DFT results

| Crystal | Space group | Method | Nearest-neighbour Cu–Cu distance [Å] | Minimum nickel–aluminum bond distance d_min [Å] |
|---|---|---|---|---|
| orthorhombic NiCuAl | No. 63 | r2SCAN | 2.47 | 2.47 |